Computed values

With AM05, we obtain for Sc$_{3}$InN$_{4}$ (#12) (C2/m chemical order, 38% hetero-pairs) (remark: doubtful: it includes the strain energy of another functional's geometry) an energy per atom referenced to the C2/m-ordered phase with 46% unlike pairs of -1.224 meV/atom.